Computed values

gas-phase ligand exchange via proton transfer IrCl(CO)<sub>3</sub> + (CH<sub>3</sub>)<sub>3</sub>CNH<sub>2</sub> → Ir((CH<sub>3</sub>)<sub>3</sub>CNH)(CO)<sub>3</sub> + HCl by PW6B95-D3(BJ)//ωB97X-D3(BJ) (remark: the same calculation in ωB97M-V missed its lab check on transition metals' reaction enthalpies) => enthalpy of reaction at 298 K 94.6 kJ/mol
adsorbed AlH<sub>2</sub>(CH<sub>3</sub>O) on the Al-terminated ZrAl<sub>3</sub>(110) slab in the D0₂₃ structure by rev-vdW-DF2 (remark: this method missed its lab check) => E<sub>ad</sub> (negative = bound) -2.51 eV, formation energy w.r.t. Al(s) + CH<sub>4</sub>(g) + H<sub>2</sub>O(g) + H<sub>2</sub>(g) -1.26 eV
shorted thin-film capacitor of wurtzite-structured Al<sub>0.86</sub>B<sub>0.14</sub>N(0001) with V-terminated VN(111) as top and bottom electrodes, 8 cation planes thick, ordered alloy with zigzag chains of the rarer cation, rock-salt VN strained to fit the film, single domain, at the interface that the polarization points away from by r2SCAN+rVV10 (remark: not checked against measurements; an interface reacted) => number of contacts per unit area between film N and electrode V atoms 19.7 per nm², length of the shortest contact between nitrogen in the film and vanadium in the electrode 2.05 angstrom, ⟨d⟩ of N(film)–V(electrode) contacts 2.25 angstrom, number of contacts per unit area between film Al and electrode V atoms 23.3 per nm², length of the shortest contact between aluminum in the film and vanadium in the electrode 2.60 angstrom, ⟨d⟩ of Al(film)–V(electrode) contacts 2.96 angstrom
surface reaction CH<sub>2</sub>NH<sub>2</sub>_ads → CH<sub>2</sub>_ads + NH<sub>2</sub>_ads on NiAl(100), Al termination by RPBE//rev-vdW-DF2 => E<sub>TS</sub> − E<sub>IS</sub>, with the adsorbed reactant as initial state 1.28 eV